Simulation summary

Th2NS(10-14) surface [R-3m]; r2SCAN meta-GGA; surface formation energy: 1.11 J/m^2